DFT results

Q: What does RPBE-D3//r2SCAN+rVV10 give for SiH2(NMe2)2 adsorbed on α-cristobalite SiO2(101) with 2.4 OSiMe3 and 2.4 OH per nm² (adsorbed as the whole molecule, 0.61 per square nanometre) (remark: not checked against measurements; distant slab atoms move, so it may depend on the cell's size; one of several forms of this termination)?
A: The E_ads (negative for stable adsorption) is -0.59 eV.